Calculated properties

HoB3O6 (R-3) by r2SCAN+rVV10 (remark: 4f moments left out) → isolated-layer net areal moment density m/A 0 μB per nm²